r²SCAN predicts that Na2(H2SeO3)(SeO4)·H2O (space group Cmc21) has a refractive index for polarisation parallel to the a-axis of 1.628, a refractive index for polarisation parallel to the b-axis of 1.595 and a refractive index for light polarized along the c axis of 1.585.
r²SCAN gives GaInS3 (space group P61, #169) a refractive index for light polarized perpendicular to the c axis of 2.318 and a refractive index for light polarized along the c axis of 2.353.